Computed values

harmonic transition-state theory on optB88-vdW//rev-vdW-DF2 run on dissociation of MoO(acac)* into Mo(acac)* and O* on Mo(321), acac: acetylacetonate (remark: the same calculation in rev-vdW-DF2 missed its lab check on barriers; the barrier may be far too high, as the path may not begin at the reactant's lowest pose) finished: log10 of the rate constant of the forward reaction in s⁻¹ at 200 °C = -0.4, log10 of the rate constant of the forward reaction in s⁻¹ at 300 °C = 1.9, log10 of the rate constant of the forward reaction in s⁻¹ at 400 °C = 3.5, 300 °C reverse rate constant per site at unit coverages, log10(k/s⁻¹) = 5.2
harmonic transition-state theory on RPBE//rev-vdW-DF2 run on bond scission of adsorbed SiHF that gives SiH* and F* on ruthenium (0001) (remark: a bond is so stretched that an adsorbate may be little more than its pieces; the barrier may be far too high, as the path may not begin at the reactant's lowest pose) finished: log10 of the rate constant of the forward reaction in s⁻¹ at 200 °C = -4.1, log10 of the rate constant of the forward reaction in s⁻¹ at 300 °C = -1.1, log10 of the rate constant of the forward reaction in s⁻¹ at 400 °C = 1.0